{"compound": "the aqueous cleavage of the Mo-O bond of MoO2(OH)-OMoO2OH (a cluster model of MoO3) by acid hydrolysis with H3O⁺", "system": "2 further explicit waters, etchant at 1 mol/L, hydrolysis", "method": "ωB97M-V/C-PCM//B3LYP-D4", "remark": "this method missed its lab check; includes the metal's uptake of water; the metal may hold too few waters; forms with a further bridge, which can be much lower, were left out", "Gibbs energy change ΔG for forming the prereaction complex from the separated reactants at 25 °C [kJ/mol]": 10.5, "TS ΔG relative to infinitely separated reactants, Mo-O cleavage and H transfer, 25 °C [kJ/mol]": 28.1, "ΔG_PC relative to isolated reactants (T = 25 °C) [kJ/mol]": 33.1}
{"compound": "Ca-substituted polar orthorhombic Hf0.25Zr0.75O2 with Ca on 3.12% of cation sites and 1.56% of the O sites vacant to compensate it", "system": "stress-free, one quasi-random Zr24Hf7CaO63 cell, uniform polarization reversal through the tetragonal structure", "method": "r2SCAN+rVV10", "remark": "not checked against measurements", "ferroelectric switching energy barrier [meV per formula unit]": 38.2, "energy difference between the reversed and initial states at fixed dopant positions [meV per formula unit]": 16.2, "c-axis spontaneous polarization, half the polarization change on switching [μC/cm²]": 48.6}
{"compound": "bare (0001)-oriented β-Si3N4 surface", "system": "C atom (in C4H10AlO; bonded to 3 H and Al) of the adsorbed product of the step AlMe2(OiPr) → AlMe(OiPr)* + Me*, coverage 0.67 per nm²", "method": "r2SCAN+rVV10", "remark": "the surface is metastable, as it has a lower form; the product may have lower forms", "d(C–H) [Å]": 1.09, "d(C–Al) [Å]": 1.94, "height above the topmost non-hydrogen atom of the adsorbate-free surface [Å]": 2.1}
{"compound": "face-centered cubic cobalt metal", "system": "Be_Co center", "method": "PBEsol", "remark": "the same calculation in RPBE missed its lab check", "Ω_rel [Å^3]": -2.6, "slope of the defect formation energy versus biaxial strain in the (111) plane (tensile positive) [meV/%]": 57, "slope of defect formation energy vs. axial tensile strain, uniaxial stress in the [100] direction [meV/%]": 11}
{"compound": "tetragonal strontium titanium trioxide", "space_group": "I4/mcm, no. 140", "system": "Ag_Ti center, charge 0, spin 1/2, about C1 symmetry, nucleus: Ti with 6 O at 1.87 to 2.05 Å, 3.96 Å from the atom with the most spin, mean of 2 alike", "method": "HSE06", "remark": "hardly checked against measurements for such a metal; this charge is never the stable one; some of the distortion may be the host's own", "⁴⁷Ti principal hyperfine coupling constant (smallest in magnitude) [MHz]": -9.19, "intermediate-magnitude principal value of the ⁴⁷Ti hyperfine tensor [MHz]": -9.40, "largest-magnitude principal value of the ⁴⁷Ti hyperfine tensor [MHz]": -16.7, "core-polarization (CP) term of the ⁴⁷Ti contact hyperfine interaction [MHz]": 1.03}
{"compound": "Ge (Fd-3m) with O on 3.12% of the Ge sites (1.4×10²¹ cm⁻³)", "system": "periodic array of neutral dopants, at the undoped r2SCAN lattice, site symmetry mm2, no spin-orbit coupling, conduction band edge taken at L", "method": "TASK on r2SCAN geometries", "remark": "not checked against measurements; the host is distorted throughout the cell; another form is close in energy, and other methods may prefer it; its carriers are neither clearly free nor bound; the valence band edge is ill-defined", "shift on doping of the fourth-lowest level into which the valence band edge splits [eV]": 0.774, "spectral weight of the fourth-lowest level into which the valence band edge splits [%]": 25}
{"compound": "gallium mononitride", "system": "Li_Ga-Fe_Ga pair, charge +1, spin 3, about Cs symmetry, nucleus: Ga with 4 N at 1.93 to 1.96 Å, 3.2 Å from the atom with the most spin, mean of 2 alike, the higher in isotropic coupling's size of 2 such", "method": "HSE06", "remark": "may be spin-contaminated", "C_Q(⁶⁹Ga) [MHz]": 12.0, "asymmetry parameter of the electric-field-gradient (EFG) tensor": 0.48, "local spin population from Voronoi analysis [electrons]": 0.017, "integrated s spin density inside the atomic PAW sphere [electrons]": 0.005, "N_p↑ − N_p↓ in the atom's PAW sphere [electrons]": 0.016, "integrated d spin density inside the atomic PAW sphere [electrons]": -0.001}
{"compound": "bare rutile GeO2(110)", "system": "ordered monolayer of C6H6O (R-OH → RO* + H*, R = phenyl, H* on a surface anion)", "method": "optB88-vdW on rev-vdW-DF2 geometries", "remark": "not checked against measurements; sensitive to the slab's thickness; a small difference, which magnifies errors", "energy change per molecule added on taking the packing density from 2.80 to 3.74 per nm² (negative if energy is released) [eV]": -1.0}